Calculated properties

We ran rev-vdW-DF2 on a neutral Sb antisite on the Te site (site 2 of 4) in trigonal GST-147 (cell size N_atoms = 36) and found that its mean outward NN displacement Δr around the defect is -0.126 angstrom and its maximum host-atom displacement is 0.129 angstrom.